Simulation summary

the reaction RuH2(PF3)4* → RuH2(PF3)3* + PF3* on Ru(0001) precovered with 5.7 CO per nm², 1.59 nm² cell
functional: optB88-vdW//rev-vdW-DF2
remark: the same calculation in rev-vdW-DF2 missed its lab check on clean surfaces' barriers; it may split as it lands; further bonds break past the saddle
activation energy (E_a) relative to the adsorbed reactant state: 0.06 eV

reaction CO* → C* + O* on Si-terminated hexagonal MoSi2(10-11)
functional: optB88-vdW//rev-vdW-DF2
remark: the same calculation in rev-vdW-DF2 missed its lab check
activation energy (E_a) relative to the adsorbed reactant state: 1.06 eV
transition-state energy referenced to the vapour-phase reactant: -0.28 eV

C2H5* decomposition to CH3* + CH2* on an Si-terminated IrSi(011) slab with axes labelled so that b < a < c
functional: optB88-vdW//rev-vdW-DF2
remark: the same calculation in rev-vdW-DF2 missed its lab check
activation energy (E_a) relative to the adsorbed reactant state: 2.05 eV

loss of one Br atom from adsorbed SiBrCH3 to the surface, forming SiCH3* and Br*, on Si-terminated TiSi2 (C54) (111)
functional: rev-vdW-DF2
remark: this method missed its lab check
activation energy (E_a) relative to the adsorbed reactant state: 0.38 eV

reaction AlH2(Cp)* → AlH2* + (Cp)* on Al/Ir-terminated IrAl(110)
functional: RPBE//rev-vdW-DF2
remark: a bond is so stretched that an adsorbate may be little more than its pieces; the barrier may be far too high, as the path may not begin at the reactant's lowest pose
activation energy (E_a) relative to the adsorbed reactant state: 1.66 eV

MoO2Cl* dissociation to MoOCl* + O* on O/Mo(110) with an initial coverage of 8.0 O atoms/nm², periodic surface cell of 1.12 square nanometres
functional: RPBE//rev-vdW-DF2
remark: the layer rearranges into a higher form than its reference, and a lower one may exist; the barrier may be too high, as the path starts above the reactants' lowest state; the saddle has no imaginary mode on a rigid slab
activation energy (E_a) relative to the adsorbed reactant state: 0.86 eV

C2H6* → 2 CH3* on Cu(111)
functional: optB88-vdW//rev-vdW-DF2
remark: the same calculation in rev-vdW-DF2 missed its lab check
activation energy (E_a) relative to the adsorbed reactant state: 2.86 eV
transition-state energy referenced to the vapour-phase reactant: 2.59 eV

B2* -> 2 B* on Al-terminated Al3Ti(110)
functional: optB88-vdW//rev-vdW-DF2
remark: the same calculation in rev-vdW-DF2 missed its lab check; the saddle has no imaginary mode on a rigid slab; a lower path, on which other bonds change too, may exist
activation energy (E_a) relative to the adsorbed reactant state: 2.23 eV

CH3CH2CH2C(ads) → CH3CH2CHC(ads) + H(ads) on Al-terminated γ-TiAl(110)
functional: optB88-vdW//rev-vdW-DF2
remark: the same calculation in rev-vdW-DF2 missed its lab check
activation energy (E_a) relative to the adsorbed reactant state: 0.94 eV

reaction CoCp(CO)* → Co(CO)* + (Cp)* on Co/Si-terminated CoSi(100)
functional: optB88-vdW//rev-vdW-DF2
remark: the same calculation in rev-vdW-DF2 missed its lab check
activation energy (E_a) relative to the adsorbed reactant state: 1.22 eV

loss of one H atom from adsorbed NHNH to the Ni(111) surface, leaving NHN* and H*
functional: r2SCAN+rVV10//rev-vdW-DF2
remark: the same calculation in rev-vdW-DF2 missed its lab check
activation energy (E_a) relative to the adsorbed reactant state: 1.14 eV
transition-state energy referenced to the vapour-phase reactant: -1.14 eV

reaction Ni(tmeda)Cl2* → Ni(CH3N(CH2)CH2CH2N(CH3)CH3)Cl2* + H* on Al/Ni-terminated NiAl(110) precovered with 12.2 Al per nm², 1.64 nm² cell, tmeda: tetramethylethylenediamine
functional: optB88-vdW//rev-vdW-DF2
remark: the same calculation in rev-vdW-DF2 missed its lab check on clean surfaces' barriers; an adsorbed state may be short-lived; it may split as it lands; only an estimate, as no saddle converged
activation energy (E_a) relative to the adsorbed reactant state: 0.80 eV